Crystal & Space group & Case & Theory & Remark & Result & lab value \\
\hline
monoclinic CsTe4 & P21/c & neutral interstitial tellurium, Cs-rich case, periodic cell with 40 atoms & r²SCAN & - & E_f 1.6 eV & - \\
cubic NiIrV6 & Pm-3 & manganese at the iridium position, 1 in every 4 substituted & r2SCAN+rVV10 & - & energy of substitution 1.7 eV & - \\
4Hb-TaS2 & P63/mmc & Zn substituting for Ta (site 2 of 2), 1 in 12 & HSE06+D3(BJ) & - & average DOS within approximately ±0.4 eV of the Fermi level 0.367 states/eV per atom & - \\
trigonal Cd8Te3Se4S & P3m1 & - & Stillinger-Weber (force field) & - & elastic constant C44 24.91 GPa; highest Gamma-point phonon wavenumber of the calculated cell 339.0 cm⁻¹; excess enthalpy over a mechanical mixture of P3m1 Cd2SeS and P3m1 Cd2TeSe 2.849 meV atom⁻¹; Voigt-Reuss-Hill Poisson ratio ν_VRH 0.273; v_L (polycrystal) 3.834 km s⁻¹; shear sound speed (polycrystalline) 2.144 km s⁻¹ & - \\
tetragonal Mo2Ta & P4/mmm & (1 1 0) slab, d_slab = 4.5 Å & HISS & - & calculated bandgap energy 0.0 eV & - \\
NbW3S5Te3 & P3m1 & - & PBEsol+DMFT & - & largest lasting magnetic moment of any d shell in the paramagnetic regime 0.306 μB; largest instantaneous d-shell magnetic moment 1.727 μB & - \\
tetragonal Mn2SrC2 & I4/mmm & (1 0 0) slab, d_slab = 5.3 Å & r²SCAN & doubtful & work function φ 3.7 eV & - \\
orthorhombic Nb2ZrC2 & Immm & (1 0 0) slab, d_slab = 9.7 Å & HSEsol & - & calculated bandgap energy 0.0 eV & - \\
Cd3HgSe2Te2 & Amm2 & As substituting for Te, 1 in 8 & r²SCAN & - & calculated widest gap in the density of states around E_F 0.382 eV; calculated E_gap (HOMO-LUMO) 0.000 eV & - \\
K6Fe2O5 & Cm & S substituting for O (site 2 of 3), 1 in 10 & PBEsol+U & - & total magnetic moment per cell 0.000 μB; maximum site-projected spin moment 3.501 μB & - \\
hcp Ba & P63/mmc & (0001) surface, 7.1 Å film & PBEsol & - & work function φ 2.4 eV & Ba (bcc, Im-3m): work function 2.5 eV (photoelectric) \\
orthorhombic Ga2NP & Pmc21 & (1 1 0) slab, d_slab = 9.1 Å & r²SCAN & - & electron affinity (EA) 3.8 eV & - \\
Zr2TiTe6 & C2/m & - & rVV10 & - & V/N 30 A^3/atom & - \\
tetragonal AgKSe & P4/nmm & (1 0 0) slab, d_slab = 8.9 Å & PBEsol & - & valence band maximum below the vacuum level 3.5 eV & - \\
BiSeI & P21/m & - & PET-OMat-S+D3(BJ) (machine-learned potential) & - & B_0 17 GPa & - \\
rhombohedral SnAu2Sb & R3m & (11-20) slab, d_slab = 4.1 Å & HSE06 & - & work function φ 4.7 eV & - \\
Bi2Ge3O9 & P63/m & C substituting for O (next to 1 Ge), 1 in 18 & r2SCAN+D3(BJ) & - & calculated widest gap in the density of states around E_F 1.933 eV; calculated E_gap (HOMO-LUMO) 1.933 eV & - \\
hexagonal Pb3InZr5 & P63/mcm & zinc at the indium position, 1 in every 4 substituted & r2SCAN+rVV10 & - & average DOS within approximately ±0.4 eV of the Fermi level 0.639 states/eV per atom & - \\
Y8BiTe4Se3 & R-3m & neutral Se interstitial, 32-atom cell & r2SCAN+D3(BJ)-ATM & - & average DOS within approximately ±0.4 eV of the Fermi level 0.408 states/eV per atom & - \\
orthorhombic Bi3AsS6 & Cmc21 & - & PBEsol & - & mean electronic dielectric constant ε_∞ 15.22; long-wavelength refractive index n_∞ averaged over polarisation directions 3.901 & - \\
tetragonal Rh4Cr & I4/m & (1 1 0) slab, d_slab = 4.2 Å & PBEsol+DMFT & - & largest lasting magnetic moment of any d shell in the paramagnetic regime 2.549 μB; largest instantaneous d-shell magnetic moment 3.105 μB & - \\
Na3InCl6 & R3 & Hg substituting for Na (site 3 of 3), 1 in 9 & PBEsol & - & energy of substitution 3.7 eV & - \\
Ca2AgGa3Al4 & P-4m2 & neutral Ca interstitial, 30-atom cell, from the pure elements & vdW-DF3-opt1 & doubtful: it includes the strain energy of another functional's geometry & E_f 2.4 eV & - \\
orthorhombic EuLiO2 & Pnma & (1 0 0) slab, d_slab = 16.9 Å & HSE06 & doubtful & calculated bandgap energy 2.7 eV & - \\